DFT-r2SCAN gives a Ba₂ZnGe₂O₇(101) slab [P4̄2₁m] a valence band maximum below the vacuum level of 5.52 eV. DFT-PBEsol gives Sc₂Co₃Ge₅ [Cmc2₁] a bulk modulus B0 of 139 GPa. r²SCAN+U predicts that Y₅W₂O₁₂ [C2/m] has a mass density of 6.63 g/cm^3 and a ΔE vs. competing phases of 26 meV per atom. revTPSS predicts that SrMgAg₅ [I4̄m2] has a net magnetic moment μ of 0.00 Bohr magnetons per atom.